First-principles data

| Formula | System | Functional | Remark | Energy relative to the wurtzite film [meV per formula unit] |
|---|---|---|---|---|
| layered hexagonal (held flat) AlN with Zn on 8.33% of the cation sites and Zr on 8.33% of the cation sites | clamped to the wurtzite phase's (0001) plane at -1% biaxial strain, one quasi-random Al40Zn4Zr4N48 cell | PBEsol | not checked against measurements | 390.4 |
| layered hexagonal AlN (held flat) where O fills 6.25% of the anion sites and compensating vacancies fill 2.08% of the cation sites | clamped to the wurtzite phase's (0001) plane at -1% biaxial strain, Al47N45O3 cell | r2SCAN | not checked against measurements | 486.5 |
| layered hexagonal AlN co-doped with 16.7 cat% Mg and 16.7 cat% Ti, held flat | clamped to the wurtzite phase's (0001) plane at -3% biaxial strain, one quasi-random Al32Mg8Ti8N48 cell | r2SCAN | not checked against measurements | 503.2 |
| calcium-doped ZnO, hexagonal BN-like polymorph with planarity enforced, 8.33% cation-site doping | clamped to the wurtzite phase's (0001) plane at -2% biaxial strain, one quasi-random Zn44Ca4O48 cell | HSE06 on r2SCAN+rVV10 geometries | not checked against measurements | 329.6 |